We ran r²SCAN+rVV10 on Ba2Se3 (C2/m) and found that its crystallographic density D_x is 5.05 g/cm3, its energy above the convex hull of competing phases is 70 meV/atom and its cohesive energy E_c is 4.39 eV per atom.
We ran r2SCAN on B3BeTa3 (Imm2) and found that its heat of formation is -0.80 eV per atom.
When Hf6NO (R-3) is calculated with r2SCAN, the bulk modulus B_0 is 159 GPa.
We ran r²SCAN+DMFT at 600 K with a fixed double counting, paramagnetic on Al5Ti3 (Pmmm) and found that its charge gap of the paramagnetic DMFT solution is 0.0 eV, its DMFT mass enhancement is 1.19, its Sommerfeld constant per formula unit calculated within DMFT is 11.3 mJ/(mol K²), its maximum instantaneous local moment along a single axis (DMFT) is 1.62 μB and its max. long-lived local moment m_z (DMFT, PM phase) is 0.23 μB.
When AlTc (P4/mmm) is calculated with r2SCAN, the heat of formation is -0.28 eV per atom.
When Cu2SiSe3 (Cc) is calculated with HSE06, the calculated smallest direct band-gap energy E_g,dir is 1.40 eV and the calculated E_gap with SO coupling is 1.36 eV.
When NbNiO6Sr2 (I4/m) is calculated with r2SCAN, the crystallographic density D_x is 5.86 g/cm3, the energy above the convex hull of competing phases is 5 meV/atom, the cohesive energy E_c is 5.86 eV per atom and the total DOS at the Fermi energy is 0.10 per eV per atom.
We ran r²SCAN+U on O7SrV3 (Pmmn) and found that its bulk modulus B_0 is 53 GPa.
We ran HSE06 on lithium aluminate (LiAlO2) (I-42d) and found that its calculated smallest direct band-gap energy E_g,dir is 7.15 eV.
We ran HSE06 on antifluorite Li2Te (Fm-3m) and found that its calculated bandgap is 3.18 eV.
When RuNbO4 (C2/m) is calculated with r2SCAN, the crystallographic density D_x is 6.40 g/cm3, the energy above the convex hull of competing phases is 87 meV/atom, the cohesive energy E_c is 6.06 eV per atom and the total DOS at the Fermi energy is 0.17 per eV per atom.
We ran r²SCAN+rVV10 on the (112) face of GeHf3O8 (I-42m) and found that its surface formation energy is 1.79 J m-2.
When TaBeGa (C2/m) is calculated with r2SCAN, the crystallographic density D_x is 10.91 g/cm3, the energy above the convex hull of competing phases is -44 meV/atom, the cohesive energy E_c is 5.19 eV per atom and the total DOS at the Fermi energy is 0.11 per eV per atom.
We ran the RPA on formation and cohesion (on r²SCAN's orbitals) on β-strontium cyanamide (R-3m) and found that its RPA cohesive energy is 5.42 eV per atom and its formation energy E_f at the RPA level is -0.88 eV per atom. Experimentally, SrCN2 (phase not stated) has a formation enthalpy of -72.5 kcal/mol, or -0.786 eV/atom (298 K).
We ran r2SCAN on BBeFe (Pnma) and found that its atomic volume is 7.5 Å³/atom.
When CaI4Na2 (Cmmm) is calculated with AFQMC on cohesion (with the RPA's size correction), the AFQMC cohesive energy is 3.071 eV per atom and the relative correlation contribution to the cohesive energy is 28 %.